Calculated properties

Si(111), with one H on each top Si atom, surface Si atom (bonded to H and 3 Si; 0.9 Å below the adsorbate-free surface's top heavy atom) beside reacted F2 (split into 2 × F (on Si)), coverage 0.87 per nm²
functional: r²SCAN+rVV10
remark: other products may be lower
bond length Si-H: 1.50 Å
shortest bond length Si-Si: 2.31 Å
longest bond length Si-Si: 2.33 Å